Simulation summary

Within r²SCAN, Co4NiGe10 (I4/mmm) (using the Co4NiSi10 cell parameters) is found to have a density of states within about 0.4 eV of the Fermi level of 0.284 states/eV per atom.